Computed values

- GaN, Fe incorporated on the Ga sublattice next to P incorporated on the N sublattice, charge 0, spin 5/2, about C3v symmetry, nucleus: Ga with 3 N at 1.93 to 1.94 Å and 1 P at 2.22 Å, 3.69 Å from the atom with the most spin, mean of 3 alike: hybrid DFT (HSE06) (remark: the isotropic part lacks core polarization) principal ⁶⁹Ga hyperfine value (smallest in size) 3.12 MHz, principal ⁶⁹Ga hyperfine value (middle in size) 3.76 MHz, principal ⁶⁹Ga hyperfine value (largest in size) 7.41 MHz